Calculated properties

GGA-PBEsol gives neutral V_Zn (site 2 of 2) in Zn2HgS3 (R3, No. 146) (24-atom cell, from the pure elements) an E_form of 3.62 eV.

GGA-PBEsol predicts that the (001) surface of Sc3InN4 (Pmmn) (12.7 Å film) has a surface energy of 1.84 J/m^2.

r²SCAN+D3(BJ) gives Ga_Ge (8-fold site) in Rh4ScLa2Ge3 (C222, No. 21) (1 in 9) (remark: doubtful: it includes the strain energy of another functional's geometry) a ΔE_sub of 0.32 eV.

BEEF-vdW gives the AlIn4As5(100) surface (I-4, No. 82) (4.7 Å film) (remark: doubtful) a work function Φ of 4.47 eV.

GGA-PBEsol predicts that P_In in delafossite silver indium oxide (1 in 7) has a computed ε(lowest unoccupied) − ε(highest occupied) of 0.000 eV.

r²SCAN gives SnMg2SrSi (I4mm, No. 107) a length of lattice vector a of 4.632 angstrom and a lattice parameter c of 11.79 angstrom.

GGA-PBEsol predicts that a thin film exposing the (101) face of WTi2Si2 (about 11 Å thick (on the ordered crystal's own axes), with Hf for the outermost Ti) has an electronic density of states near the Fermi level (within about 0.2 eV) of 0.520 states/eV per atom.

r²SCAN+D3(BJ) predicts that the VYGe(100) surface (P4/nmm, No. 129) (9.6 Å film) (remark: doubtful) has an electronic density of states near the Fermi level (within about 0.2 eV) of 0.684 states/eV per atom, a spin polarization near the Fermi level of -7.59 % and a maximum local spin moment of 2.021 μ_B.